clean molybdenum (110) surface, tricarbonyl(trimethylenemethane)ruthenium adsorbed on a full inhibitor layer of (dimethylamino)trimethylsilane (bound by SiMe3(NMe2) → SiC5H14N* + ½ H2; 2.0 per nm²), 1.54 nm² cell, gas at 10 Pa / transition-state theory on optB88-vdW//r²SCAN+rVV10 (remark: not checked against measurements; it binds more strongly between the inhibitors; its electronic state is in doubt; with estimated vibrations) / base-10 logarithm of the equilibrium fractional coverage of the intact adsorbate at 250 °C, without reactions -10.5
(0001) surface of β-Si3N4 with 6.0 OH and 6.0 NH groups per square nanometre, reaction O-H* + SiMe2(NMe2)2 → O-SiMe2(NMe2)* + HNMe2 (SiMe2(NMe2)2 = bis(dimethylamino)dimethylsilane), 1.50 nm² cell, gas at 10 Pa / transition-state theory on optB88-vdW//r²SCAN+rVV10 (remark: r2SCAN+rVV10 missed its lab check on sticking probabilities; a lower path may exist; the slab has a lower form) / Arrhenius activation energy at 250 °C, relative to the adsorbed state 0.89 eV / decadic logarithm of the rate coefficient in s⁻¹ for reaction out of the adsorbed state at 250 °C 2.9 / log10 of the rate constant of the reverse reaction in s⁻¹ at 250 °C -6.7 / log10 of the reactive sticking coefficient at 250 °C -5.0
adsorbed WCl6 on the hydroxylated (-111) surface of monoclinic HfO2, with 2.3 terminal and 2.3 bridging OH groups per nm², coverage 0.76 per nm², intact / r²SCAN+rVV10 (remark: at best metastable, as a reacted form is lower in r2SCAN+rVV10; a bond of the surface opens) / deformation energy of the surface 2.94 eV / adsorbate contribution to the deformation energy 3.46 eV / interaction energy between the deformed adsorbate and the deformed surface -7.89 eV / non-local van der Waals contribution to the adsorption energy -0.77 eV
Ti(N(CH3)2)3Cp adsorbed on Si-terminated C49-TiSi2(021) (axes a < c < b) / optB88-vdW//rev-vdW-DF2 (remark: the same calculation in rev-vdW-DF2 missed its lab check on binding energies) / harmonic Gibbs free energy of adsorption at 10 Pa and 200 °C 0.35 eV / harmonic Gibbs free energy of adsorption at 10 Pa and 300 °C 0.68 eV / harmonic Gibbs free energy of adsorption at 10 Pa and 400 °C 1.02 eV
Sc-substituted wurtzite GaN (12.5% cation-site substitution), stress-free, one quasi-random Ga42Sc6N48 cell / r2SCAN meta-GGA / a 3.226 Å / lattice constant c 5.205 Å
rutile (TiO2), H(i)-H(i) complex, charge 0, spin 1, about C1 symmetry, nucleus: O with 3 Ti at 1.88 to 2.03 Å, 2.03 Å from the atom with the most spin / HSE06 hybrid DFT (remark: the sign means little, as η is near 1) / ¹⁷O quadrupole coupling constant 1.26 MHz / η 0.91
diamond cubic Si (Fd-3m), V(Si)-Se(Si) complex, net spin 2 μB at charge 0 and 1 μB at charge -1 / HSE06 hybrid DFT (remark: the spin is unsure) / offset ΔQ of the potential energy curve minima for charge states 0 and -1 2.30 amu^½ Å / peak atomic displacement for the 0/-1 charge-state pair 0.20 Å
adsorbed indium cluster of 4 atoms on single-layer WSe2, lowest form found, unreacted with the surface / r²SCAN+rVV10 (remark: this method missed its lab check) / energy released per atom when isolated adatoms aggregate into the cluster (positive if exothermic) 0.78 eV / E_(N−1) + E_1 − E_N (adsorbed clusters and isolated adatom) 1.58 eV / energy released per atom on forming the adsorbed cluster from free gas-phase atoms (positive if exothermic) 1.69 eV / reaction energy for dissociation into adsorbed fragments of 2 and 2 atoms 1.90 eV